Simulation summary

ZrHf₂N₄ (R3m)
functional: GGA-PBEsol
elastic stiffness coefficient c13: 149.7 GPa
elastic stiffness coefficient c33: 375.4 GPa
elastic stiffness coefficient c44: 81.43 GPa
Hill-averaged Poisson ratio: 0.321
longitudinal wave velocity of the polycrystalline aggregate: 6.157 km s⁻¹
speed of sound (shear waves, polycrystal): 3.160 km s⁻¹

Ga₄TeSe₂S (P3m1)
functional: r²SCAN+D4
elastic stiffness coefficient c13: 9.41 GPa
elastic stiffness coefficient c33: 29.66 GPa
elastic stiffness coefficient c44: 8.40 GPa